Computed values

LAK on r²SCAN geometries predicts that an O atom (neighbours Zn at 2.09 Å (which has 4 O), In at 2.28 Å (6 O), In at 2.30 Å (6 O), In at 2.40 Å (5 O), In at 2.46 Å (5 O); H at 2.10 Å; 2.1 Å from the defect) with the most spin in its sphere at interstitial H (charge 0; as H on metal; nearest metals Zn at 1.8 Å, In at 2.2 Å, In at 3.0 Å, Zn at 3.1 Å and Zn at 3.3 Å) in low-density a-InGaZnO<sub>4</sub> model with ρ = 5.53 g·cm⁻³ (remark: a learned potential made the glass; the structure isn't a minimum in HSE06; this form is never the stable one in HSE06) has a ¹⁷O a<sub>iso</sub> of -87.0 MHz, a smallest-magnitude principal component of the oxygen-17 hyperfine interaction of -39.0 MHz, an intermediate-magnitude ¹⁷O A-tensor principal component of -40.0 MHz and a largest-magnitude principal value of the ¹⁷O hyperfine tensor of -181 MHz.
r²SCAN+rVV10 gives a full inhibitor layer of aniline (bound by aniline → C6H6N* + H*, opening a bond of the surface) on amorphous SiO<sub>2</sub> slab bearing 4.1 surface Si-CH<sub>3</sub> groups per nm² (1.45 nm² supercell, coverage of 2.8 molecules/nm²) (remark: one patch of a glass that a learned potential made; sensitive to the site; the slab may have a lower form; this layer may not form) a mean nitrogen-silicon bond length to the surface of 1.73 angstrom, a mean fragment charge (Bader) for the largest adsorbed piece of a molecule of -0.79 e and a change in the surface-normal dipole moment per cell compared with the uninhibited surface, positive if its positive end is on the vacuum side of -0.01 e Å.